Simulation summary

According to DFT-LDA, Sn2GeSi [P-4m2] (at 1.5 GPa) has an atomic volume of 25.9 Å³/atom.